Computed values

| Formula | Space group | Functional | Near-Fermi-level density of states (DOS, window half-width ≈ 0.4 eV) [states/eV per atom] |
|---|---|---|---|
| Sn₃Ge₇Si₂ | #5 | PBEsol | 0.091 |